When tetragonal AgBiSiSe4 (I-4, no. 82) is calculated with PBE0, the calculated band gap is 2.2 eV.
When hexagonal CaPt6B2 (P6/mmm, no. 191) is calculated with HSE06, the calculated band gap is 0.0 eV.
We ran PBEsol on cubic cesium hexafluorostannate(IV) (Fm-3m, no. 225) and found that its calculated band gap is 5.8 eV.
When C7H3ClN2O2 (P-1) (+0.75% biaxial strain in the (001) plane) is calculated with LDA, the calculated band gap is 2.6 eV.
When monoclinic Cu3AuAg2Zn8 (Pm, no. 6) (at 2.5 GPa) is calculated with LDA, the calculated band gap is 0.0 eV.
We ran HSE06 on monoclinic ZrNb2VN4 (P2/m, no. 10) (spins alternating (001) planes) and found that its calculated band gap is 0.0 eV.
When double perovskite Sr2CrTaO6 (spins alternating (001) planes) is calculated with HSE06, the calculated band gap is 3.8 eV.
When FeCo4Pt (F-43m) (on the lattice of NbCo4Pt) is calculated with HSE06, the calculated band gap is 0.0 eV.
We ran HSE06 on monoclinic ZnSiPAs (Cc, no. 9) and found that its calculated band gap is 1.9 eV.
When rhombohedral Sr4Te3 (R-3m, no. 166) (-2.4% uniaxial strain along [1-100], other dimensions held) is calculated with HSE06, the calculated band gap is 0.0 eV.
When Na3GaI4 (I4/mmm) (-3% uniaxial strain along [110]) is calculated with LDA, the calculated band gap is 1.9 eV.
When orthorhombic Lu2SSe2 (Immm, no. 71) (+2% uniaxial strain along [001]) is calculated with CAM-B3LYP, the calculated band gap is 4.6 eV.
We ran TM on trigonal Sc2TiC3 (P-3m1, no. 164) and found that its calculated band gap is 0.0 eV.
When tetragonal Mn2Cu3 (I4/mmm, no. 139) (on the lattice of Mn2Au3) is calculated with r²SCAN, the calculated band gap is 0.0 eV.
We ran HSE06+D3(BJ) on monoclinic BiSb5S2Te7 (Cm, no. 8) and found that its calculated band gap is 0.5 eV.
When monoclinic Sb2Ga2SSe5 (Cm, no. 8) (+1.5% uniaxial strain along [001], other dimensions held) is calculated with HSE06+D3, the calculated band gap is 0.9 eV.
We ran AM05 on trigonal Ca2Ni3CuSiGe (P3m1, no. 156) and found that its calculated band gap is 0.0 eV.
When SrMnSb2 (P4/nmm) (+1.5% biaxial strain in the (001) plane) is calculated with TPSS, the calculated band gap is 0.0 eV.
We ran HISS on hexagonal TaZrSe2 (P6_3/mmc, no. 194) and found that its calculated band gap is 0.0 eV.
We ran HSE06+D3 on Ge2H4O2SSe (Pc) and found that its calculated band gap is 3.2 eV.
When monoclinic HfTiS3Se (Pm, no. 6) (on the lattice of HfZrS3Se) is calculated with HSE06+D3(BJ), the calculated band gap is 0.9 eV.
We ran AM05 on RbCd2Zn2As3 (P-4m2) (on the lattice of RbMg2Zn2As3) and found that its calculated band gap is 0.4 eV.
We ran HSE06 on triclinic V2MoSe6 (P-1, no. 2) and found that its calculated band gap is 0.0 eV.
When a 2D sheet of CoCrS2Br2 (+2% uniaxial strain along a shortest lattice vector) is calculated with HSE06, the calculated band gap is 1.4 eV.